Simulation summary

Y2O3 (amorphous), reaction Y-O + NH3 → Y-NH2 + H-O of one molecule with one Y-O bond, a single bond of length 2.12 Å selected for low TS energy, target Y bound to 5 O, departing O bound to 4 Y at 96°, 98° and 160° from the bond / PBE0-D3(BJ) on r²SCAN+rVV10 geometries (remark: the same calculation in r2SCAN+rVV10 missed its lab check on reaction energies; a learned potential made the glass; other bonds change too; the search is unsure in glasses with a metal; the attacked bond doesn't fully break) / product-state energy with the free molecule plus empty glass as the zero of energy (negative = more stable): -0.53 eV
silicon-doped, cation-deficient AlN, hexagonal BN-like polymorph with planarity enforced, 6.25% dopant and 2.08% compensating vacancies on cation sites, Al44Si3N48 SQS supercell, one configuration, coherent with wurtzite (0001) at -1% biaxial strain / PBEsol (remark: not checked against measurements) / lattice constant a: 3.073 Å / lattice constant c: 4.485 Å